DFT-r2SCAN predicts that FeNiZn intermetallic (I4mm) has a net spin moment of 1.04 μ_B/atom.